Calculated properties

Heusler Rh2CuSn (Fm-3m)
functional: PBEsol + SOC
ħΩ_p: 4.9 eV
Fermi-surface rms of the electron group velocity: 0.56 ×10⁶ m/s
electron–phonon coupling-weighted log-average phonon energy ħω_log: 13 meV
λ-weighted rms phonon frequency √⟨ω²⟩: 17 meV
electron-phonon coupling constant λ times mean square phonon energy: 28 meV²
phonon energy at which the cumulative electron-phonon coupling λ(ω) reaches half its total: 14 meV

SrAg2Al5 (Immm, #71)
functional: r2SCAN
ħΩ_p: 5.4 eV
Fermi-surface rms of the electron group velocity: 0.93 ×10⁶ m/s
DOS at E_F summed over both spin channels: 0.25 per eV per atom
EPC constant λ: 0.34
transport electron-phonon coupling constant: 0.33
phonon energy at which the cumulative transport electron-phonon coupling reaches half its total: 18 meV

Ni2PdSb6 (P-31m, #162)
functional: r2SCAN
ħΩ_p: 3.7 eV
Fermi-surface rms of the electron group velocity: 0.56 ×10⁶ m/s
electron–phonon coupling-weighted log-average phonon energy ħω_log: 12 meV
λ-weighted rms phonon frequency √⟨ω²⟩: 15 meV
electron-phonon coupling constant λ times mean square phonon energy: 56 meV²
phonon energy at which the cumulative electron-phonon coupling λ(ω) reaches half its total: 13 meV

Y3SiTe2 (Immm)
functional: PBEsol + SOC
a-axis plasma energy: 3.7 eV
b-axis plasma energy: 4.0 eV
plasma energy along the c axis: 3.3 eV

ScAu2 (I4/mmm, #139)
functional: PBEsol + SOC
ħΩ_p: 4.4 eV
Fermi-surface rms of the electron group velocity: 0.62 ×10⁶ m/s
DOS at E_F summed over both spin channels: 0.35 per eV per atom
EPC constant λ: 0.18
transport electron-phonon coupling constant: 0.19
phonon energy at which the cumulative transport electron-phonon coupling reaches half its total: 11 meV

Mg4IrCu (I422, #97)
functional: r2SCAN
a-axis plasma energy: 2.6 eV
plasma energy along the c axis: 2.7 eV

Sc2CoAl4Ge2 (I4/mmm, #139)
functional: r2SCAN
ħΩ_p: 3.0 eV
Fermi-surface rms of the electron group velocity: 0.52 ×10⁶ m/s
DOS at E_F summed over both spin channels: 0.22 per eV per atom
EPC constant λ: 0.18
transport electron-phonon coupling constant: 0.20
phonon energy at which the cumulative transport electron-phonon coupling reaches half its total: 23 meV

LiYCu2P2 (P-3m1, #164)
functional: r2SCAN
ħΩ_p: 1.8 eV
Fermi-surface rms of the electron group velocity: 0.61 ×10⁶ m/s
DOS at E_F summed over both spin channels: 0.05 per eV per atom
EPC constant λ: 0.11
transport electron-phonon coupling constant: 0.12
phonon energy at which the cumulative transport electron-phonon coupling reaches half its total: 16 meV

Zr2CS MAX phase (P6_3/mmc, #194)
functional: r2SCAN
a-axis plasma energy: 3.6 eV
plasma energy along the c axis: 2.4 eV

Ba4PdZn3 (Pmm2, #25)
functional: r2SCAN
ħΩ_p: 2.6 eV
Fermi-surface rms of the electron group velocity: 0.32 ×10⁶ m/s
electron–phonon coupling-weighted log-average phonon energy ħω_log: 5.6 meV
λ-weighted rms phonon frequency √⟨ω²⟩: 7.6 meV
electron-phonon coupling constant λ times mean square phonon energy: 42 meV²
phonon energy at which the cumulative electron-phonon coupling λ(ω) reaches half its total: 5.6 meV

Y2BiSb (R-3m, #166)
functional: r2SCAN
ħΩ_p: 2.1 eV
Fermi-surface rms of the electron group velocity: 0.69 ×10⁶ m/s
DOS at E_F summed over both spin channels: 0.11 per eV per atom
EPC constant λ: 0.10
transport electron-phonon coupling constant: 0.10
phonon energy at which the cumulative transport electron-phonon coupling reaches half its total: 18 meV

Cu6Zn (R-3)
functional: r2SCAN
ħΩ_p: 9.2 eV
Fermi-surface rms of the electron group velocity: 1.17 ×10⁶ m/s
DOS at E_F summed over both spin channels: 0.28 per eV per atom
EPC constant λ: 0.16
transport electron-phonon coupling constant: 0.18
phonon energy at which the cumulative transport electron-phonon coupling reaches half its total: 17 meV

Nb5Ge3B (P6_3/mcm, #193)
functional: r2SCAN
ħΩ_p: 3.6 eV
Fermi-surface rms of the electron group velocity: 0.38 ×10⁶ m/s
electron–phonon coupling-weighted log-average phonon energy ħω_log: 22 meV
λ-weighted rms phonon frequency √⟨ω²⟩: 28 meV
electron-phonon coupling constant λ times mean square phonon energy: 420 meV²
phonon energy at which the cumulative electron-phonon coupling λ(ω) reaches half its total: 20 meV

orthorhombic Ag3Sn
functional: PBEsol + SOC
ħΩ_p: 6.5 eV
Fermi-surface rms of the electron group velocity: 1.05 ×10⁶ m/s
electron–phonon coupling-weighted log-average phonon energy ħω_log: 9.5 meV
λ-weighted rms phonon frequency √⟨ω²⟩: 11 meV
electron-phonon coupling constant λ times mean square phonon energy: 39 meV²
phonon energy at which the cumulative electron-phonon coupling λ(ω) reaches half its total: 9.6 meV

Zr2NiP (P21/m)
functional: r2SCAN
ħΩ_p: 3.1 eV
Fermi-surface rms of the electron group velocity: 0.33 ×10⁶ m/s
DOS at E_F summed over both spin channels: 0.56 per eV per atom
EPC constant λ: 0.36
transport electron-phonon coupling constant: 0.37
phonon energy at which the cumulative transport electron-phonon coupling reaches half its total: 19 meV

Sc3PtGa5 (P-62m, #189)
functional: r2SCAN
a-axis plasma energy: 2.3 eV
plasma energy along the c axis: 3.1 eV

Zr2Al4C5 (R-3m, #166)
functional: r2SCAN
ħΩ_p: 2.3 eV
Fermi-surface rms of the electron group velocity: 0.36 ×10⁶ m/s
DOS at E_F summed over both spin channels: 0.19 per eV per atom
EPC constant λ: 0.29
transport electron-phonon coupling constant: 0.36
phonon energy at which the cumulative transport electron-phonon coupling reaches half its total: 43 meV

Ba2Ga7Sn (P-4m2, #115)
functional: r2SCAN
a-axis plasma energy: 6.0 eV
plasma energy along the c axis: 2.3 eV

Ti3Si2 (P4/mbm, #127)
functional: r2SCAN
ħΩ_p: 3.5 eV
Fermi-surface rms of the electron group velocity: 0.31 ×10⁶ m/s
electron–phonon coupling-weighted log-average phonon energy ħω_log: 28 meV
λ-weighted rms phonon frequency √⟨ω²⟩: 32 meV
electron-phonon coupling constant λ times mean square phonon energy: 320 meV²
phonon energy at which the cumulative electron-phonon coupling λ(ω) reaches half its total: 26 meV

TmPdIn (P-62m, #189)
functional: r2SCAN
ħΩ_p: 4.0 eV
Fermi-surface rms of the electron group velocity: 0.41 ×10⁶ m/s
electron–phonon coupling-weighted log-average phonon energy ħω_log: 9.3 meV
λ-weighted rms phonon frequency √⟨ω²⟩: 11 meV
electron-phonon coupling constant λ times mean square phonon energy: 77 meV²
phonon energy at which the cumulative electron-phonon coupling λ(ω) reaches half its total: 9.9 meV

1T-RhTe2 (P-3m1)
functional: r2SCAN
ħΩ_p: 5.0 eV
Fermi-surface rms of the electron group velocity: 0.64 ×10⁶ m/s
DOS at E_F summed over both spin channels: 0.57 per eV per atom
EPC constant λ: 0.85
transport electron-phonon coupling constant: 0.84
phonon energy at which the cumulative transport electron-phonon coupling reaches half its total: 8.9 meV

Sr4Bi3 (I-43d, #220)
functional: r2SCAN
ħΩ_p: 1.8 eV
Fermi-surface rms of the electron group velocity: 0.23 ×10⁶ m/s
DOS at E_F summed over both spin channels: 0.86 per eV per atom
EPC constant λ: 0.46
transport electron-phonon coupling constant: 0.46
phonon energy at which the cumulative transport electron-phonon coupling reaches half its total: 6.7 meV

SrGa4 (I4/mmm, #139)
functional: r2SCAN
a-axis plasma energy: 5.5 eV
plasma energy along the c axis: 2.9 eV

HoNiAl (P-62m, #189)
functional: r2SCAN
ħΩ_p: 4.1 eV
Fermi-surface rms of the electron group velocity: 0.38 ×10⁶ m/s
DOS at E_F summed over both spin channels: 0.79 per eV per atom
EPC constant λ: 0.57
transport electron-phonon coupling constant: 0.61
phonon energy at which the cumulative transport electron-phonon coupling reaches half its total: 12 meV